Calculated properties

At the PBEsol energies in the five-frequency model level, Sb in Ag at 390 °C and −1 GPa (remark: positive pressure is hydrostatic tension) shows an activation energy of the solute's diffusion of 1.67 eV. According to PBEsol energies in the five-frequency model, tin in copper at 345°C has an activation energy of the solute's diffusion of 1.79 eV.